DFT results

[LDA] trigonal CuAlTe2 [P3m1, #156]: lowest ω_opt(Γ) (< 0 if imaginary) = 34.00 cm⁻¹
[GGA-PBE] Ga2InN3 [Immm]: V/N = 10.9 Å³ per atom
[PBE+D3] rhombohedral CdI2 [R3m, #160]: formation energy from the elements = -0.95 eV atom⁻¹; vs experimental value: CdI2 (hexagonal): formation enthalpy -203.3 kJ/mol (298 K)
[r2SCANh] monoclinic Hf3TiO8 [P2/m, #10]: theoretical E_gap = 3.56 eV
[GGA-PBE] cubic Ru2FeSn [Fm-3m, #225] (remark: doubtful): formation energy from the elements = 0.01 eV atom⁻¹
[r²SCAN] TlNb2VO8 [C2/c]: maximum site-projected spin moment = 1.760 μB
[MACE-MPA-0 (machine-learned potential)] BaSrTi2O6 [R3m], -0.8% biaxial strain in the (0001) plane: V/N = 12.8 Å³ per atom
[GGA-PBE] zinc-blende CuCl, (110) plane strained biaxially by -1.5%: strain energy Es = 1.830 meV atom⁻¹, ⟨σ∥⟩ (tension positive) = -0.883 GPa